Cd6SSe5 in P3m1, [0001], [11-20] shear strain component = +1.12%
functional: PBE+D4
computed min. direct gap: 0.604 eV

Ba5Cl2Br8 in P4/n
functional: PBEsol
cell length a: 11.86 Å
cell parameter along the c axis: 7.204 Å
D_calc: 4.578 g/cc
mean nearest-neighbor separation: 3.178 Å

K2Mn6O7 (potassium manganese oxide) in P42/mnm
functional: r2SCAN
maximum local spin moment: 4.450 μB

AlGa3P2Sb2 in Amm2
functional: MACE-MPA-0 (machine-learned potential)
lowest Γ-point phonon frequency excluding acoustic modes (imaginary reported as negative): 52.44 1/cm

TiTaCo2Si2 (titanium tantalum cobalt silicide) in P21/m
functional: PBEsol
DOS near E_F (about ±0.4 eV): 0.653 states/eV per atom

Cu-Sn compound CuSn4 in Ccce, (010) biaxial strain, ε = -1.5%
functional: PBEsol
remark: doubtful: the k-mesh, or the interpolation on it, may be too coarse
mean in-plane stress σ_∥ (positive = tensile): -2.444 GPa

Li2H6SeSO10 in P1, -0.8% biaxial strain in the (010) plane
functional: PBEsol
cell length a: 5.319 Å
b-axis lattice constant: 5.467 Å
cell parameter along the c axis: 7.553 Å
D_calc: 2.483 g/cc
mean nearest-neighbor separation: 1.326 Å
shortest Se nearest-neighbour distance: 1.632 Å

Ba2TiPbO6 (barium titanium lead oxide) in P4/mmm, at 4 GPa
functional: PBEsol
cell volume per atom: 14 Å³ per atom

Al2PCl in Pmn21
functional: PBE
remark: doubtful
cell volume per atom: 27 Å³ per atom

AuSn8Sb (gold tin antimonide) in C222, (001) biaxial strain, ε = +0.75%
functional: PBE
DOS near E_F (about ±0.2 eV): 0.494 states/eV per atom
total energy per atom referenced to zero strain: 0.626 meV atom⁻¹
mean in-plane stress σ_∥ (positive = tensile): 0.459 GPa

GePN3 in Amm2
functional: r2SCAN
E_f: -0.2 eV/atom

Mo3WTe8 (molybdenum tungsten telluride) in Imm2, (010) biaxial strain, ε = +1%
functional: r2SCAN+rVV10
hole effective mass (harmonic mean over directions): 1.254 m0
total energy per atom referenced to zero strain: 2.316 meV atom⁻¹
mean in-plane stress σ_∥ (positive = tensile): 1.515 GPa